Computed values

With DFT-PBEsol, we obtain for Na3ICl2 (space group C2/c) a ΔE_mix vs. Fm-3m NaCl and Fm-3m NaI of 32.75 meV per atom.

Calculations on ordered Si3Ge0.5Sn1.5C (space group Cm) with DFT (r2SCAN) (remark: doubtful: the cell and its end members may not have kept one structure) yield a ΔE_mix vs. Cm Si2GeSn and Cm Si2CSn of 114.7 meV per atom.

Calculations on Li_i (q = 0) in rocksalt PbTe (cell size N_atoms = 32) with DFT-PBEsol yield a calculated maximum gap around the Fermi energy of 0.571 eV and a calculated occupied-unoccupied gap of 0.000 eV. As measured, undoped PbTe (Fm-3m) has a band gap of 0.3 eV (298 K).

Calculations on a RbBSe3(001) slab (space group P2_1/c) (11.9 Å thick film) with DFT-PBEsol yield an electron affinity χ of 3.14 eV.

Calculations on ZnTe with DFT-PBEsol yield a calculated E_g (direct) of 1.030 eV. Measurements on ZnTe (F-43m) find a band gap of 2.3 eV (bulk).

Calculations on a V2FePd(110) slab (space group P4/mmm) (5.7 Å thick film) with DFT-PBE (remark: doubtful) yield a nearest-neighbor distance averaged over all atoms of 2.447 Å, a film thickness t from the outermost nuclear positions of 3.920 Å and a shortest interatomic distance of 2.320 Å.

Calculations on a Cs2IrCl6(111) slab (space group Fm-3m) (11.7 Å thick film) with DFT-PBEsol yield a surface energy γ of 0.08 J m-2.

With LAK, we obtain for ordered In0.6Ga0.2Al0.2P0.2As0.8 (space group Cm) a calculated VBM–CBM gap of 1.16 eV.